compound & space group & case & functional & result \\
\hline
TiPtAg & P4/nmm & - & PBEsol & in-plane ρ$_0$ × λ (⊥ c) 14.05 10⁻¹⁶ Ω m²; ρλ along the c-axis 23.32 10⁻¹⁶ Ω m²; Poisson's ratio (Hill) 0.358 \\
InGa$_2$ & No. 139 & - & r²SCAN & in-plane ρ$_0$ × λ (⊥ c) 6.187 10⁻¹⁶ Ω m²; ρλ along the c-axis 8.445 10⁻¹⁶ Ω m² \\
RhPd & No. 166 & - & LDA & in-plane ρ$_0$ × λ (⊥ c) 3.940 10⁻¹⁶ Ω m²; ρλ along the c-axis 3.770 10⁻¹⁶ Ω m² \\
MoPt & No. 187 & - & optPBE-vdW & in-plane ρ$_0$ × λ (⊥ c) 6.489 10⁻¹⁶ Ω m²; ρλ along the c-axis 6.553 10⁻¹⁶ Ω m² \\
CaZnGa$_3$ & No. 119 & - & PBEsol & in-plane ρ$_0$ × λ (⊥ c) 15.58 10⁻¹⁶ Ω m²; ρλ along the c-axis 37.63 10⁻¹⁶ Ω m²; Poisson's ratio (Hill) 0.245; speed of sound (longitudinal, polycrystalline) 4.553 km/s; transverse elastic wave velocity in the polycrystal 2.647 km/s; elastic-constant Debye temperature T$_D$ 329.3 K \\
face-centered cubic Pt & - & +3% uniaxial strain along [001] & OFR2 & in-plane ρ$_0$ × λ (⊥ c) 3.551 10⁻¹⁶ Ω m²; ρλ along the c-axis 3.654 10⁻¹⁶ Ω m²; elastic strain energy 6.322 meV/atom; uniaxial stress σ (positive in tension) 4.712 GPa \\
BaMgAu & No. 187 & - & r²SCAN & in-plane ρ$_0$ × λ (⊥ c) 17.54 10⁻¹⁶ Ω m²; ρλ along the c-axis 21.26 10⁻¹⁶ Ω m² \\
TiVNi & No. 107 & - & r²SCAN & in-plane ρ$_0$ × λ (⊥ c) 8.888 10⁻¹⁶ Ω m²; ρλ along the c-axis 8.784 10⁻¹⁶ Ω m² \\
Pd & Fm-3m & +1.6% uniaxial strain along [111] & r²SCAN & in-plane ρ$_0$ × λ (⊥ c) 4.201 10⁻¹⁶ Ω m²; ρλ along the c-axis 5.127 10⁻¹⁶ Ω m²; elastic strain energy 1.836 meV/atom; uniaxial stress σ (positive in tension) 2.590 GPa \\
LaNiSi$_2$ & No. 166 & - & PBEsol & in-plane ρ$_0$ × λ (⊥ c) 14.38 10⁻¹⁶ Ω m²; ρλ along the c-axis 17.67 10⁻¹⁶ Ω m² \\
Y$_3$Sb$_2$Te & No. 164 & - & PBEsol & in-plane ρ$_0$ × λ (⊥ c) 23.35 10⁻¹⁶ Ω m²; ρλ along the c-axis 28.68 10⁻¹⁶ Ω m²; Poisson's ratio (Hill) 0.256; speed of sound (longitudinal, polycrystalline) 4.336 km/s; transverse elastic wave velocity in the polycrystal 2.484 km/s; elastic-constant Debye temperature T$_D$ 268.9 K \\
Sc$_2$CuZn$_3$ & No. 166 & - & PBEsol & in-plane ρ$_0$ × λ (⊥ c) 11.77 10⁻¹⁶ Ω m²; ρλ along the c-axis 12.71 10⁻¹⁶ Ω m²; Poisson's ratio (Hill) 0.269; speed of sound (longitudinal, polycrystalline) 5.283 km/s; transverse elastic wave velocity in the polycrystal 2.969 km/s; elastic-constant Debye temperature T$_D$ 392.5 K \\
YZn$_2$Al & No. 166 & on the lattice of YPd2Al & PBEsol & in-plane ρ$_0$ × λ (⊥ c) 16.22 10⁻¹⁶ Ω m²; ρλ along the c-axis 10.55 10⁻¹⁶ Ω m² \\
HfTaN & P3m1 & - & r²SCAN & in-plane ρ$_0$ × λ (⊥ c) 27.13 10⁻¹⁶ Ω m²; ρλ along the c-axis 19.86 10⁻¹⁶ Ω m² \\
SrRuRhP$_2$ & No. 119 & - & PBEsol & in-plane ρ$_0$ × λ (⊥ c) 17.10 10⁻¹⁶ Ω m²; ρλ along the c-axis 22.09 10⁻¹⁶ Ω m²; Poisson's ratio (Hill) 0.275; speed of sound (longitudinal, polycrystalline) 5.010 km/s; transverse elastic wave velocity in the polycrystal 2.790 km/s; elastic-constant Debye temperature T$_D$ 353.3 K \\
IrRu & No. 166 & - & r²SCAN & in-plane ρ$_0$ × λ (⊥ c) 3.872 10⁻¹⁶ Ω m²; ρλ along the c-axis 4.289 10⁻¹⁶ Ω m² \\